Simulation summary

Formula & Symmetry & Case & Functional & Remark & Formation energy E_f [eV] \\
\hline
Mg3ZnO4 & P-42m & neutral Mg vacancy (site 2 of 2), under -1% of biaxial strain in the (001) plane, 32-atom cell, from the pure elements & PET-OMat-S+D3(BJ) (machine-learned potential) & - & 8.63 \\
rock-salt RbBr & Fm-3m & neutral Br vacancy defect (Vac(Br)), 32-atom supercell, Br-rich conditions & PET-OMat-S (machine-learned potential) & - & 3.82 \\
Na2PtC2 & P-3m1 & neutral Cu interstitial, 30-atom cell, from the pure elements & PBE & doubtful & 0.83 \\
Sc3GaO6 & R-3 & neutral antisite Sc on the Ga sublattice (Sc(Ga)), 40-atom supercell, referenced to the pure elements & PBEsol & doubtful: it includes the strain energy of another functional's geometry & -4.25 \\
ZnCdC4N4S4 & I-4 & neutral antisite N on the S sublattice (N(S)), 28-atom supercell, referenced to the pure elements & WC & doubtful: it includes the strain energy of another functional's geometry & 1.98 \\
ZnTiTe4 & P2/m & neutral Zn vacancy defect (Vac(Zn)), 24-atom supercell, referenced to the pure elements & PBE & doubtful: it includes the strain energy of another functional's geometry & 0.34 \\
Si3As4 & P-43m & neutral H interstitial, 28-atom cell, Si-rich & PBE & doubtful: it includes the strain energy of another functional's geometry & 1.46 \\
TiHf2N3 & P-3m1 & neutral Hf vacancy defect (Vac(Hf)) (site 1 of 2), 48-atom supercell, referenced to the pure elements & PET-MAD-S 1.6 (machine-learned potential) & - & 2.00 \\